Computed values

monoclinic NiSe₂Br (C2/m) was studied in r2SCAN+rVV10, where its V/N equals 22 Å³/atom. tetragonal LaIr₂Si₂N (I4/mmm) was studied in r2SCAN meta-GGA, where its unscreened Drude ħω_p equals 4.12 eV, its lowest unscreened intraband plasma energy over electric-field directions equals 3.94 eV, its lowest bulk plasmon energy equals 1.36 eV, its width of the transparency window above the plasmon equals 0.00 eV, its solar energy absorption of an opaque layer equals 59 % and its daylight transmittance of a 10 nm film equals 44 %. Within r2SCAN meta-GGA, Y2Ni15Ir2 (R-3m) is found to have a spontaneous magnetization of 0.46 T and a Fermi-level spin polarization of -57 %. P2O3F4 (Pcca) was studied in r2SCAN + SOC, where its valence-band spin splitting equals 0.00 meV, its linear spin-splitting coefficient for holes equals 0.00 eV Å, its spin-orbit-induced spin splitting in the conduction band equals 0.00 meV and its spin-splitting parameter α of the conduction band equals 0.00 eV Å. hexagonal HfMnSi (P6̄2m) was studied in r2SCAN meta-GGA, where its DOS at E_F with SOC equals 0.35 per eV per atom and its cohesive energy per atom with spin-orbit coupling (SOC) equals 5.35 eV/atom. Within r2SCAN meta-GGA, Yb2GaPO6 (I4/m) is found to have a mean Bader basin volume V_Bader of Yb of 13.1 Å^3, a mean Bader basin volume V_Bader of Ga of 7.1 Å^3, a mean Bader basin volume V_Bader of P of 3.0 Å^3 and a mean Bader basin volume V_Bader of O of 10.9 Å^3. orthorhombic La₆CuIn₃ (Pnnm) was studied in r2SCAN meta-GGA, where its first-neighbor distance r(La–Cu) equals 2.68 Å and its first-neighbor distance r(La–In) equals 3.10 Å. orthorhombic Cu₂AuAl (Pmmn) was studied in r2SCAN meta-GGA, where its wavelength of the reflectance dip equals 450 nm and its reflectance at the dip equals 39 %. Within r2SCAN meta-GGA, delta-vanadium mononitride is found to have a colour parameter L* of 72, a CIELAB a* (+ red, − green) of 4, a b* (CIELAB color) of 1 and a C*_ab of 4. Within r2SCAN + SOC, monoclinic Ni₄IrPt₃ (C2/m) is found to have an anisotropy constant K of 13.4 MJ/m³, a magneto-crystalline anisotropy energy E_MCA of 1.7 meV per magnetic atom, a magnetocrystalline anisotropy field μ₀H_A of 55 T, a dimensionless magnetic hardness (κ) of 6.68, a theoretical maximum energy product of 75 kJ/m³ and a spin-only magnetisation of 0.61 T. Within r2SCAN meta-GGA, CsLiMo3O10 (Pnma) is found to have a ΔE(VB1–VB2) of 0.00 eV. monoclinic C₄H₁₆CoN₁₁O₃ (C2/c) was studied in r2SCAN+rVV10, where its ΔE(VB1–VB2) equals 0.00 eV. Within r2SCAN meta-GGA, monoclinic barium magnesium disilicate is found to have an EFG tensor eigenvalue V_zz for Ba of -5.53 ×10²¹ V/m², a Ba quadrupolar asymmetry parameter η_Q of 0.81, a magnitude of e²qQ/h at the Ba site of 31.5 MHz, a max. NQR freq. (Ba) of 17.4 MHz, an EFG tensor eigenvalue V_zz for Mg of -1.36 ×10²¹ V/m² and a Mg quadrupolar asymmetry parameter η_Q of 0.58. Within r2SCAN meta-GGA, Ca5Ir2Zn5 (C2/m) is found to have a first-neighbor distance r(Ir–Zn) of 2.46 Å, a distance between nearest zinc atoms of 2.74 Å, a first-neighbor distance r(Ca–Ir) of 2.98 Å and a first-neighbor distance r(Ca–Zn) of 2.98 Å. orthorhombic Rb₂CaZnAs₂ (Ibam) was studied in r2SCAN+rVV10 shifted to the HSE06 gap, where its refractive index n (λ → ∞) equals 2.64, its high-frequency dielectric constant equals 6.98, its optical constant n at 589 nm equals 3.20, its long-wavelength refractive-index anisotropy equals 0.174, its optical anisotropy Δn (589 nm) equals 0.161 and its energy at which direct absorption first reaches 1 per micrometre equals 1.87 eV. tetragonal ZrTaFeRu (P4mm) was studied in r2SCAN meta-GGA, where its spontaneous magnetization equals 0.19 T and its Fermi-level spin polarization equals 58 %.